DFT results

Compound  Symmetry  Case  Method  Remark  Result
PdAl  P2₁3  Al 2p3/2 core level  HSE06  -  binding energy relative to the Fermi level 72.69 eV
Sb₈Te₉  R-3m  Te 3d core level, reference: NiTe2, in space group 164  r2SCAN  -  binding energy relative to the Fermi level 572.88 eV; core-level binding energy shift 0.26 eV; core-level shift in the initial-state approximation -0.05 eV; final-state relaxation component of ΔBE 0.31 eV
hexagonal Fe₃Sn  -  Sn 3d core level, reference: white tin, in space group 141  r2SCAN  -  binding energy relative to the Fermi level 484.92 eV; core-level binding energy shift 0.02 eV; core-level shift in the initial-state approximation -0.12 eV; final-state relaxation component of ΔBE 0.14 eV
Li₂Ta₃N₅  C2/m  N 1s core level, reference: TiN, in space group 225  r2SCAN  -  binding energy relative to the Fermi level 396.77 eV; core-level binding energy shift -0.40 eV; core-level shift in the initial-state approximation -0.53 eV; final-state relaxation component of ΔBE 0.13 eV
TaTe₄  P4/mcc  Te 3d core level, reference: NiTe2, in space group 164  r2SCAN  -  binding energy relative to the Fermi level 572.80 eV; core-level binding energy shift 0.18 eV; core-level shift in the initial-state approximation -0.03 eV; final-state relaxation component of ΔBE 0.21 eV
Ga8As7N  F-43m  N 1s core level  HSE06  The crystal has few states at the Fermi level, so the lifted electron may raise that level in the supercell, and the energy with it. In r2SCAN such crystals' lines lay up to 0.8 eV above those with the electron taken out  binding energy relative to the Fermi level 396.68 eV
Hg4TeSe2S  I-42m  Hg 4f core level, reference: mercury, in space group 166  r2SCAN  -  binding energy relative to the Fermi level 99.52 eV; core-level binding energy shift -0.38 eV; core-level shift in the initial-state approximation -0.71 eV; final-state relaxation component of ΔBE 0.32 eV
NdMn2Si2  I4/mmm  Mn 2p core level, reference: ferromagnetic MnP, in space group 62  r2SCAN  -  binding energy relative to the Fermi level 638.65 eV; core-level binding energy shift -0.05 eV; core-level shift in the initial-state approximation -0.06 eV; final-state relaxation component of ΔBE 0.02 eV
ordered Hf₀.₇₅Ti₀.₂₅N  Pm-3m  N 1s core level, reference: TiN, in space group 225  r2SCAN  -  binding energy relative to the Fermi level 397.60 eV; core-level binding energy shift 0.43 eV; core-level shift in the initial-state approximation 0.33 eV; final-state relaxation component of ΔBE 0.11 eV
CaNi₂Si₂  I4/mmm  Ni 2p core level, reference: NiAl, in space group 221  r2SCAN  -  binding energy relative to the Fermi level 852.76 eV; core-level binding energy shift -0.04 eV; core-level shift in the initial-state approximation 0.11 eV; final-state relaxation component of ΔBE -0.15 eV
Ta₃Sn  Pm-3n  Sn 3d core level, reference: white tin, in space group 141  r2SCAN  -  binding energy relative to the Fermi level 484.51 eV; core-level binding energy shift -0.39 eV; core-level shift in the initial-state approximation -0.63 eV; final-state relaxation component of ΔBE 0.24 eV
SrAl2Ge2  P-3m1  Al 2p core level, reference: aluminium, in space group 225  r2SCAN  -  binding energy relative to the Fermi level 73.23 eV; core-level binding energy shift 0.53 eV; core-level shift in the initial-state approximation 0.34 eV; final-state relaxation component of ΔBE 0.20 eV
Zr₂AsPS₂  Imm2  Zr 3d5/2 core level  HSE06  -  binding energy relative to the Fermi level 178.82 eV
Hf₅Si₄  P4₁2₁2  Si 2p core level, reference: silicon, in space group 227  r2SCAN  -  binding energy relative to the Fermi level 98.26 eV; core-level binding energy shift -0.53 eV; core-level shift in the initial-state approximation -0.26 eV; final-state relaxation component of ΔBE -0.27 eV
Y₂AuSn  Amm2  Au 4f7/2 core level  HSE06  -  binding energy relative to the Fermi level 83.72 eV
Mo3Al2C  P4132  Al 2p3/2 core level  HSE06  -  binding energy relative to the Fermi level 72.63 eV
SrMoO₃  P4/mmm  Mo 3d core level, reference: molybdenum, in space group 229  r2SCAN  -  binding energy relative to the Fermi level 229.18 eV; core-level binding energy shift 1.28 eV; core-level shift in the initial-state approximation 1.45 eV; final-state relaxation component of ΔBE -0.17 eV
Ti₂CN  P4/mmm  Ti 2p core level, reference: titanium, in space group 194  r2SCAN  -  binding energy relative to the Fermi level 454.67 eV; core-level binding energy shift 0.87 eV; core-level shift in the initial-state approximation 0.71 eV; final-state relaxation component of ΔBE 0.15 eV
Sc₃C₄  P4/mnc  Sc 2p core level, reference: scandium, in space group 194  r2SCAN  -  binding energy relative to the Fermi level 398.37 eV; core-level binding energy shift 0.07 eV; core-level shift in the initial-state approximation -0.68 eV; final-state relaxation component of ΔBE 0.75 eV
Co2MnGe  Fm-3m  Co 2p core level, reference: CoTe2, in space group 164  r2SCAN  -  binding energy relative to the Fermi level 778.15 eV; core-level binding energy shift 0.09 eV; core-level shift in the initial-state approximation 0.13 eV; final-state relaxation component of ΔBE -0.05 eV
MgZn2-type BaMg₂  -  Ba 3d core level, reference: barium, in space group 229  r2SCAN  -  binding energy relative to the Fermi level 780.02 eV; core-level binding energy shift -0.48 eV; core-level shift in the initial-state approximation -0.53 eV; final-state relaxation component of ΔBE 0.05 eV
MnRh₄Zn₅  C2/m  Zn 2p core level, reference: zinc, in space group 194  r2SCAN  -  binding energy relative to the Fermi level 1021.11 eV; core-level binding energy shift -0.69 eV; core-level shift in the initial-state approximation -0.80 eV; final-state relaxation component of ΔBE 0.11 eV
blue gold (AuIn₂)  -  In 3d5/2 core level  HSE06  -  binding energy relative to the Fermi level 441.63 eV
Y₂Mo₃Si₄  P2₁/c  Si 2p3/2 core level  HSE06  -  binding energy relative to the Fermi level 98.95 eV